Computed values

transition-state theory on HSE06-D3(BJ)//r²SCAN+rVV10 run on α-cristobalite SiO₂(101) with a single-silanol density of 4.9 nm⁻², reaction O-SiH2I* + OH → O-SiHI* + H2O (hydrogen abstraction by a radical; following O-H* + SiH2I2 → O-SiH2I* + HI; the grafted Si is bonded to one O of the surface), calculated in a cell of 1.63 square nanometers (remark: not checked against measurements; a lower path may exist; depends by tenths of an eV on whether the radical is hydrogen-bonded; depends on whether the radical takes a hydrogen bond; the saddle may be that of another motion) finished: log10(k/s⁻¹) from the adsorbed state at 400 °C = 12.1